First-principles data

MoTiSe2Te2 (#156)
functional: DFT (r2SCAN)
density of states within about 0.4 eV of the Fermi energy: 0.420 states/eV per atom

AgPd6Sb (#123), Cd_Ag defect, substitution level 1/4
functional: TM
density of states within about 0.4 eV of the Fermi energy: 0.782 states/eV per atom

alpha′-InAg3 (#221), Sr_Ag defect, substitution level 1/24
functional: BLYP
density of states within about 0.4 eV of the Fermi energy: 0.338 states/eV per atom

AgNi3C (#221)
functional: DFT-PBEsol
density of states within about 0.4 eV of the Fermi energy: 0.767 states/eV per atom
spin polarisation near the Fermi level: -5.19 %
largest local magnetic moment (spin contribution): 0.184 μ_B

Sr5Ge3 (#140), In_Ge defect (8-fold site), substitution level 1/12
functional: TASK
density of states within about 0.4 eV of the Fermi energy: 0.465 states/eV per atom

Al7Ag5 (#6), Au_Ag defect (site 4 of 5), substitution level 1/10
functional: vdW-DF3-opt2
density of states within about 0.4 eV of the Fermi energy: 0.322 states/eV per atom

Sc2YMgO (#123), Vac_O^{0} defect, 30 atoms per supercell
functional: HISS
density of states within about 0.4 eV of the Fermi energy: 0.592 states/eV per atom

RhIr5Hf6 (#2), Vac_Ir^{0} defect (next to 8 Hf, 4 Ir and 2 Rh), 24 atoms per supercell
functional: rev-vdW-DF2
density of states within about 0.4 eV of the Fermi energy: 0.532 states/eV per atom

InSc2Mg (#123), Cd_In defect, substitution level 1/8
functional: r2SCAN+SOC
remark: doubtful: the average over energy may be far from the value at the Fermi level itself, and can even change the other way
density of states within about 0.4 eV of the Fermi energy: 0.802 states/eV per atom

ordered W0.0625Mo0.9375 (#65), Vac_Mo^{0} defect (site 1 of 7), 32 atoms per supercell
functional: r2SCAN+SOC
density of states within about 0.4 eV of the Fermi energy: 0.613 states/eV per atom

Sn4CuRu (#69)
functional: r2SCAN+rVV10
density of states within about 0.4 eV of the Fermi energy: 0.365 states/eV per atom

W3Ta3C2N4 (#156), P_N defect (site 3 of 4), substitution level 1/16
functional: DFT-PBEsol
density of states within about 0.4 eV of the Fermi energy: 0.181 states/eV per atom

AlTiN (#119), Vac_Al^{0} defect, 30 atoms per supercell
functional: HSEsol
remark: doubtful: the average over energy may be far from the value at the Fermi level itself, and can even change the other way
density of states within about 0.4 eV of the Fermi energy: 0.390 states/eV per atom

shandite Sn2Co3Se2, Vac_Se^{0} defect, 28 atoms per supercell
functional: hybrid DFT (HSE06)
density of states within about 0.4 eV of the Fermi energy: 0.153 states/eV per atom
spin polarisation near the Fermi level: 29.91 %
total spin magnetic moment of the cell: 16 μ_B
largest local magnetic moment (spin contribution): 1.962 μ_B

cubic potassium copper trifluoride, H_i^{0} defect, 40 atoms per supercell
functional: DFT (r2SCAN)
density of states within about 0.4 eV of the Fermi energy: 0.351 states/eV per atom

Mo3Nb (#123), Hf_Nb defect, substitution level 1/8
functional: DFT (r2SCAN)
density of states within about 0.4 eV of the Fermi energy: 0.527 states/eV per atom

CuAgY (#107), Ca_Y defect, substitution level 1/9
functional: DFT-PBEsol
density of states within about 0.4 eV of the Fermi energy: 0.419 states/eV per atom

GaAuPd2Sc4 (#166), Zn_Ga defect, substitution level 1/4
functional: hybrid DFT (HSE06)
density of states within about 0.4 eV of the Fermi energy: 0.496 states/eV per atom

ZrSc2N2 (#166)
functional: DFT-PBEsol
density of states within about 0.4 eV of the Fermi energy: 0.537 states/eV per atom

MoNb3S7Se (#160), Vac_S^{0} defect (site 1 of 7), 36 atoms per supercell
functional: r2SCAN+rVV10
density of states within about 0.4 eV of the Fermi energy: 0.609 states/eV per atom

Al5Ga (#164), Al_Ga^{0} defect, 24 atoms per supercell
functional: optB86b-vdW
density of states within about 0.4 eV of the Fermi energy: 0.408 states/eV per atom

AlPd2Zr3 (#123), Y_Zr defect (next to 4 Al, 4 Pd and 4 Zr), substitution level 1/12
functional: hybrid DFT (HSE06)
remark: doubtful: it relaxed to a cell whose proportions differ from the given one's by over 8%
density of states within about 0.4 eV of the Fermi energy: 0.675 states/eV per atom

La4CaTe5 (#87), P_Te defect (next to 1 Ca and 5 La), substitution level 1/15
functional: DFT (LDA)
density of states within about 0.4 eV of the Fermi energy: 0.486 states/eV per atom

Ti2InN (P63/mmc), Fe substituting for Ti, 1 in 16
functional: BEEF-vdW
density of states within about 0.4 eV of the Fermi energy: 0.558 states/eV per atom
spin polarisation near the Fermi level: -6.45 %
total spin magnetic moment of the cell: 2.649 μ_B
largest local magnetic moment (spin contribution): 2.450 μ_B